First-principles data

The (N_B + N_B) complex in h-boron nitride (defect charge -1, spin quantum number S = 1/2, quasi-C1 symmetry, lattice fixed at experiment) was studied in PBEsol on HSE06 geometries (remark: a lower, rearranged state exists), where its net spin on all the B atoms equals 0.20 electrons and its net spin on all the N atoms equals 0.80 electrons.